DFT-r2SCAN run on C26 Lu6 Zr21 (R-3m, No. 166) finished: mass density = 7.54 g cm⁻³, formation energy ΔEcp relative to the most competing phases = 55 meV atom⁻¹, cohesive energy = 7.32 eV per atom, density of states at the Fermi energy = 0.25 per eV per atom
DFT-r2SCAN run on Ca1 P2 Si1 (P4_12_12, No. 92) finished: mass density = 2.56 g cm⁻³, formation energy ΔEcp relative to the most competing phases = 14 meV atom⁻¹, cohesive energy = 4.20 eV per atom
DFT-r2SCAN run on Fe1 Mn15 N20 V4 (P-4, No. 81) finished: mass density = 5.04 g cm⁻³, formation energy ΔEcp relative to the most competing phases = 45 meV atom⁻¹, cohesive energy = 4.86 eV per atom, density of states at the Fermi energy = 0.22 per eV per atom
r2SCAN+rVV10 run on Cs5 Pt1 Rb1 Te2 (Amm2, No. 38) finished: mass density = 4.89 g cm⁻³, formation energy ΔEcp relative to the most competing phases = 26 meV atom⁻¹, cohesive energy = 2.61 eV per atom
DFT-r2SCAN run on Co2 Fe1 Sb2 Ti1 (P-4m2, No. 115) finished: mass density = 7.79 g cm⁻³, formation energy ΔEcp relative to the most competing phases = 120 meV atom⁻¹, cohesive energy = 4.28 eV per atom, density of states at the Fermi energy = 0.24 per eV per atom
DFT-r2SCAN run on strontium gallate (Pnma, No. 62) finished: mass density = 6.28 g cm⁻³, formation energy ΔEcp relative to the most competing phases = 101 meV atom⁻¹, cohesive energy = 5.05 eV per atom
r2SCAN+rVV10 run on Cs1 Sc1 Te2 (R-3m, No. 166) finished: mass density = 5.07 g cm⁻³, formation energy ΔEcp relative to the most competing phases = -34 meV atom⁻¹, cohesive energy = 3.98 eV per atom
DFT-r2SCAN run on Al4 Cd3 Se12 Zn4 (P1, No. 1) finished: mass density = 4.73 g cm⁻³, formation energy ΔEcp relative to the most competing phases = 27 meV atom⁻¹, cohesive energy = 3.20 eV per atom
DFT-r2SCAN run on wurtzite-stannite copper cadmium germanium sulfide finished: mass density = 4.62 g cm⁻³, formation energy ΔEcp relative to the most competing phases = -3 meV atom⁻¹, cohesive energy = 3.58 eV per atom [experimental value: density 4.6067 g/cm³ (orthorhombic, X-ray density)]
DFT-r2SCAN run on Pd16 Zn7 Zr6 (Fm-3m, No. 225) finished: mass density = 9.67 g cm⁻³, formation energy ΔEcp relative to the most competing phases = 60 meV atom⁻¹, cohesive energy = 4.45 eV per atom, density of states at the Fermi energy = 0.67 per eV per atom
DFT-r2SCAN run on NiPt2Bi3 (P63/mmc) finished: mass density = 13.67 g cm⁻³, formation energy ΔEcp relative to the most competing phases = 53 meV atom⁻¹, cohesive energy = 3.99 eV per atom, density of states at the Fermi energy = 0.47 per eV per atom
r2SCAN+U run on Be2NiMnAl2O8 (P21/m) finished: mass density = 4.36 g cm⁻³, formation energy ΔEcp relative to the most competing phases = 24 meV atom⁻¹
r2SCAN+rVV10 run on Hf3 In1 S6 (Cm, No. 8) finished: mass density = 5.50 g cm⁻³, formation energy ΔEcp relative to the most competing phases = 47 meV atom⁻¹, cohesive energy = 5.70 eV per atom, density of states at the Fermi energy = 0.28 per eV per atom
DFT-r2SCAN run on B36 Tm1 V17 (Pmmm, No. 47) finished: mass density = 5.50 g cm⁻³, formation energy ΔEcp relative to the most competing phases = 17 meV atom⁻¹, density of states at the Fermi energy = 0.39 per eV per atom
DFT-r2SCAN run on N4 Si2 Ti1 (P-3m1, No. 164) finished: mass density = 3.64 g cm⁻³, formation energy ΔEcp relative to the most competing phases = 101 meV atom⁻¹, cohesive energy = 6.05 eV per atom
r2SCAN+rVV10 run on C31 F96 P2 S15 (P1, No. 1) finished: mass density = 2.44 g cm⁻³, formation energy ΔEcp relative to the most competing phases = 567 meV atom⁻¹
DFT-r2SCAN run on Ga8 Mn9 S20 (P3m1, No. 156) finished: mass density = 3.51 g cm⁻³, formation energy ΔEcp relative to the most competing phases = 66 meV atom⁻¹, cohesive energy = 3.90 eV per atom
DFT-r2SCAN run on Ca9 K2 Ni6 P24 Ru18 (P4mm, No. 99) finished: mass density = 5.72 g cm⁻³, formation energy ΔEcp relative to the most competing phases = 20 meV atom⁻¹, cohesive energy = 5.03 eV per atom, density of states at the Fermi energy = 0.41 per eV per atom
r2SCAN+rVV10 run on TiO2(B) (C2/m) finished: mass density = 3.74 g cm⁻³, formation energy ΔEcp relative to the most competing phases = 13 meV atom⁻¹, cohesive energy = 6.90 eV per atom [experimental value: density 3.73 g/cm³ (TiO2(B), monoclinic); TiO2 (phase not stated): cohesive energy 1916 kJ/mol (atomization enthalpy from thermochemical formation enthalpies)]
DFT-r2SCAN run on MgAu2InSn2 (P-4m2) finished: mass density = 9.19 g cm⁻³, formation energy ΔEcp relative to the most competing phases = 2 meV atom⁻¹, cohesive energy = 3.25 eV per atom, density of states at the Fermi energy = 0.27 per eV per atom
DFT-PBEsol run on Cs1 Cu2 I4 La1 O1 (P2/m, No. 10) finished: mass density = 5.36 g cm⁻³
DFT-r2SCAN run on Ni2 Pt1 (Amm2, No. 38) finished: mass density = 14.05 g cm⁻³, formation energy ΔEcp relative to the most competing phases = 103 meV atom⁻¹, cohesive energy = 5.00 eV per atom, density of states at the Fermi energy = 1.10 per eV per atom
DFT-r2SCAN run on O7 Pb2 Rh2 (Fd-3m, No. 227) finished: mass density = 9.26 g cm⁻³, cohesive energy = 4.42 eV per atom
r2SCAN+rVV10 run on Cs2InAsTe (Pbcm) finished: mass density = 4.59 g cm⁻³, formation energy ΔEcp relative to the most competing phases = 48 meV atom⁻¹, cohesive energy = 2.80 eV per atom